According to r²SCAN, BaPtTeO6 (space group P312) has an E_form of -1.56 eV per atom. At the r2SCAN+rVV10 level, Cs4Sb2O5 (space group Cm, monoclinic) shows an E_form of -1.70 eV per atom.